Computed values

formula & space group & case & theory & remark & result \\
\hline
HgCd₂Cl₆ & Immm, no. 71 & - & LDA & doubtful & hole conductivity effective mass (directional harmonic mean) 1.082 m_0 \\
NbLi₂PO₆ & R3, no. 146 & - & PBE & doubtful & hole conductivity effective mass (directional harmonic mean) 2.995 m_0 \\
TiHfO₄ & I4̄m2, no. 119 & +0.5% (110) biaxial strain & LDA & doubtful & hole conductivity effective mass (directional harmonic mean) 2.443 m_0 \\
Y₂GeMoS₈ & I4̄m2, no. 119 & - & PBEsol & doubtful & hole conductivity effective mass (directional harmonic mean) 1.935 m_0 \\
SnCdMgGeO₆ & R3, no. 146 & -1% axial strain in the [11̄00] direction & RPBE & - & hole conductivity effective mass (directional harmonic mean) 1.929 m_0 \\
GeBi₃InSe₇ & P3m1, no. 156 & - & LDA & - & hole conductivity effective mass (directional harmonic mean) 0.481 m_0 \\
GaBN₂ & Aem2, no. 39 & - & rev-vdW-DF2 & doubtful & hole conductivity effective mass (directional harmonic mean) 1.275 m_0 \\
RuLaSr₂O₆ & R3̄, no. 148 & ε_biax = +3% in the (112̄0) plane, all other strains zero & vdW-DF & doubtful & hole conductivity effective mass (directional harmonic mean) 3.442 m_0 \\
Li₃Na₂F₅ & I4/mmm, no. 139 & - & LDA (VWN) & doubtful & hole conductivity effective mass (directional harmonic mean) 3.286 m_0 \\
rock-salt CsCl & - & - & r2SCAN & doubtful & hole conductivity effective mass (directional harmonic mean) 2.135 m_0 \\
Al₂Ga₂InAs₅ & Cm, no. 8 & - & LDA & - & hole conductivity effective mass (directional harmonic mean) 0.072 m_0 \\
PbF₂ & Fm3̄m, no. 225 & +2.4% (001) biaxial strain & WC+SOC & - & hole conductivity effective mass (directional harmonic mean) 4.208 m_0 \\
CuThRbS₃ & Cmcm, no. 63 & - & PBEsol & doubtful & hole conductivity effective mass (directional harmonic mean) 0.949 m_0 \\
Ti₃HfO₈ & Cm, no. 8 & ε_biax = +3.6% in the (001) plane, all other strains zero & PBEsol & - & hole conductivity effective mass (directional harmonic mean) 1.518 m_0; mean in-plane stress σ∥ (positive = tensile) 11.70 GPa \\
TiZnCu₂Se₄ & I4̄2m, no. 121 & - & SCAN & - & hole conductivity effective mass (directional harmonic mean) 1.505 m_0 \\
In2GaAl3N6 & Cm & -1.5% biaxial strain in the (001) plane & PBE & doubtful & hole conductivity effective mass (directional harmonic mean) 1.156 m_0 \\